Computed values

Cu₉Rb₂S₆ (P2); PET-MAD corrected by r2SCAN, by classical dynamics (remark: an upper limit); log Cu tracer diffusivity (or upper bound) in the defect-free crystal at 600 K: -6.26 log₁₀ of cm²/s